Calculated properties

- Cs3 K1 Na4 Se2 Te2 (I4mm): rev-vdW-DF2 (remark: doubtful: it includes the strain energy of another functional's geometry) mixing energy relative to K2Na2SeTe and Cs2Na2SeTe in the P4mm structure 5.422 meV atom⁻¹